{"compound": "H2 on Ru(0001) with 2.5 preadsorbed MeCp ligands per nm²", "system": "cell cross-section 1.59 nm^2", "method": "rev-vdW-DF2", "remark": "an adsorbed state may be short-lived", "shortest interfacial H–Ru bond, adsorbate H to surface Ru [Å]": 1.70, "hydrogen–hydrogen bond length in the adsorbate [Å]": 0.98}